Simulation summary

With transition-state theory on rev-vdW-DF2 on r²SCAN+rVV10 geometries, we obtain for an individual He atom on a defect-free, free-standing trigonal prismatic (1H) WSe₂ monolayer (remark: not checked against measurements; the top may be in a higher spin state; rough, by a factor of ten or more; no tunnelling) a log10 of the permeation rate per pore in s⁻¹ from the gas at 1 bar and 25 °C of -77.7 and a log10 of the permeation rate per pore in s⁻¹ from the gas at 1 bar and 400 °C of -30.7.
Calculations on Fe at the Σ3 (111)[1-10] symmetric tilt grain boundary in bcc Mo (substituting on the most compressed Mo site, one solute atom per 0.69 nm²) with r2SCAN meta-GGA (remark: this method missed its lab check) yield a segregation energy relative to a substitutional site in bulk Mo (negative = favorable segregation) of -0.83 eV.
With DFT (PBEsol), we obtain for (Be, Ge)-codoped w-AlN with Be on 4.17% and Ge on 4.17% of cation sites (stress-free, one quasi-random Al44Be2Ge2N48 cell) (remark: the same calculation in r2SCAN+rVV10 missed its lab check) a kt² of 6.9 %.
Calculations on the reaction HfO(OH)₂(g) → Hf(OH)₂(g) + O(g) with ωB97M-V//ωB97X-D3(BJ) (remark: not checked against measurements) yield an energy required to break the bond at T = 0 K of 6.78 eV.
Calculations on the elementary step HCO* + * → CO* + H* on Rh(211) with r²SCAN+rVV10//rev-vdW-DF2 (remark: not checked against measurements; the slab's lower magnetic state isn't used) yield a ΔE_rxn (species adsorbed separately) of -0.93 eV.
With HSE06 hybrid DFT, we obtain for the Va_{N}-Va_{Si} complex in beta-Si₃N₄ (on the N site with 3 Si neighbours at a mean 1.73 Å, net spin 1 μB at charge -2 and 0 μB at charge -3) (remark: one charge is never the lowest (negative U); such values missed their lab check) a relaxation energy in charge state -2, from the equilibrium geometry of charge state -3 of 0.70 eV, a HR factor, q = -2, starting at the q = -3 geometry of 11, an effective phonon energy ħΩ in charge state -2, along the -2/-3 configuration coordinate of 51 meV, a relaxation energy in charge state -3, from the equilibrium geometry of charge state -2 of 0.88 eV, a HR factor, q = -3, starting at the q = -2 geometry of 14 and an effective phonon energy ħΩ in charge state -3, along the -2/-3 configuration coordinate of 56 meV.
With rev-vdW-DF2//r²SCAN+rVV10, we obtain for the reaction Mo(NMe2)4 → C8H23MoN4* + H* (by C-H scission; Mo(NMe2)4 = tetrakis(dimethylamido)molybdenum) on Pt (111), bare (1.07 nm² cell) (remark: r2SCAN+rVV10 missed its lab check on barriers) a reaction barrier from the adsorbed state of 0.81 eV.
With r²SCAN+rVV10, we obtain for iPrOH adsorbed on bare C54-TiSi2(001) (coverage 0.64 per nm², intact) (remark: the thin slab distorts; the surface is metastable, as it has a lower form) a total Bader charge summed over the adsorbate atoms, net of nuclear charge of -0.01 e and an adsorption-induced work function change of -0.66 eV.
With RPBE, we obtain for Ru self-diffusion along the Σ13 (31-40)[0001] symmetric tilt grain boundary in hcp Ru (remark: the same calculation in r2SCAN missed its lab check; may depend on the cell's width) a change in diffusion activation energy from bulk to boundary (direction of lowest activation energy) of -2.55 eV.
With LAK + Boltzmann transport with a constant mean free path, we obtain for Ba1 Ge1 Mg1 (No. 129) (r2SCAN structure) (remark: not checked against measurements; its Fermi surface is small, so slight doping could change this greatly) a three-axis-averaged transverse orbital Δρ/ρ(0) at Bℓ = 100 T nm (ℓ the mean free path) of 3.1 %, a three-axis-averaged transverse orbital Δρ/ρ(0) at Bℓ = 1000 T nm (ℓ the mean free path) of 96 %, a relative resistivity change from orbital motion in a longitudinal magnetic field, averaged over three axes at Bℓ = 100 T nm of 0.86 % and a relative resistivity change from orbital motion in a longitudinal magnetic field, averaged over three axes at Bℓ = 1000 T nm of 6.6 %.
With scalar-relativistic r²SCAN, we obtain for a free pair of neutral lithium and krypton atoms (lowest electronic state found, spin-unrestricted) a ⟨S**2⟩ at r = 1.4 Å of 0.75, a ⟨S**2⟩ at r = 1.5 Å of 0.75, a ⟨S**2⟩ at r = 1.6 Å of 0.75, a ⟨S**2⟩ at r = 1.8 Å of 0.75, a ⟨S**2⟩ at r = 2 Å of 0.75 and a ⟨S**2⟩ at r = 2.2 Å of 0.75.
Calculations on Hf₀.₅Zr₀.₅O₂:(Al,Ta) in the polar Pca2₁ phase, on 3.12% and 3.12% of cation sites respectively (stress-free, one quasi-random Hf15Zr15AlTaO64 cell, lowest unconstrained path found for polarization reversal in 32 formula units) with r²SCAN+rVV10 yield a V‡ per cation site of 33.34 Å^3 and a calculated band gap (at the transition state) of 4.5 eV.